First-principles data

DFT (LDA) gives a (010) slab of orthorhombic SnCa₂Te₃ (space group Immm) (9.5 Å thin film) a theoretical lowest direct band-gap energy E_dir of 1.317 eV.